With Boltzmann transport at a constant relaxation time (r2SCAN's bands fitted to HSE06's, with spin-orbit coupling), we obtain for orthorhombic Cs<sub>2</sub>Ni<sub>3</sub>S<sub>4</sub> (No. 70) (temperature: 600, bands: hse06, doping: 21) a thermopower at 600 K for hole doping of 10²¹ cm⁻³ within the constant scattering time approximation of 115 μV/K, a hole transport effective mass at 600 K and a carrier density of 10²¹ cm⁻³ of 1.56 mₑ, a p-type Fermi surface complexity factor N<sub>v</sub>*K* (10²¹ cm⁻³, 600 K) of 1.6, a peak thermoelectric power factor (PF) for holes at 600 K with a constant relaxation time of 10 fs of 26.9 μW/(cm K²), a doping-optimized p-type power factor along the most favorable axis at 600 K for a 10 fs scattering time of 40.4 μW/(cm K²) and a ratio of the maximum p-type power factor along the best axis to the worst-axis power factor at the same carrier concentration and 600 K of 1000. With Boltzmann transport at a constant relaxation time (r2SCAN's bands fitted to HSE06's, with spin-orbit coupling), we obtain for cubic Na<sub>2</sub>MgH<sub>4</sub> (No. 227) (temperature: 600, bands: hse06, doping: 21) a thermopower at 600 K for hole doping of 10²¹ cm⁻³ within the constant scattering time approximation of 229 μV/K, a hole transport effective mass at 600 K and a carrier density of 10²¹ cm⁻³ of 1.45 mₑ, a p-type Fermi surface complexity factor N<sub>v</sub>*K* (10²¹ cm⁻³, 600 K) of 8.7, a peak thermoelectric power factor (PF) for holes at 600 K with a constant relaxation time of 10 fs of 102.0 μW/(cm K²), a doping-optimized p-type power factor along the most favorable axis at 600 K for a 10 fs scattering time of 102.0 μW/(cm K²) and a ratio of the maximum p-type power factor along the best axis to the worst-axis power factor at the same carrier concentration and 600 K of 1.0. Calculations on RbK2P (Fm-3m) (temperature: 600, doping: 21) with a constant relaxation time in r2SCAN with spin-orbit coupling yield a thermopower at 600 K for hole doping of 10²¹ cm⁻³ within the constant scattering time approximation of 246 μV/K. With Boltzmann transport at a constant relaxation time (r2SCAN's bands fitted to HSE06's, with spin-orbit coupling), we obtain for monoclinic RbCuH<sub>2</sub> (No. 15) (temperature: 600, bands: hse06, doping: 21) a thermopower at 600 K for hole doping of 10²¹ cm⁻³ within the constant scattering time approximation of 155 μV/K, a hole transport effective mass at 600 K and a carrier density of 10²¹ cm⁻³ of 1.59 mₑ, a p-type Fermi surface complexity factor N<sub>v</sub>*K* (10²¹ cm⁻³, 600 K) of 2.8, a peak thermoelectric power factor (PF) for holes at 600 K with a constant relaxation time of 10 fs of 42.5 μW/(cm K²), a doping-optimized p-type power factor along the most favorable axis at 600 K for a 10 fs scattering time of 119.8 μW/(cm K²) and a ratio of the maximum p-type power factor along the best axis to the worst-axis power factor at the same carrier concentration and 600 K of 28.9.